crystal & space group & system & functional & theoretical smallest direct gap [eV] \\
\hline
PbSrHf2O6 & P-6m2 & - & PBEsol & 2.579 \\
Cu$_{3}$TeS$_{3}$Cl & R3m & -2.4% biaxial strain in the (10-10) plane & LAK & 0.993 \\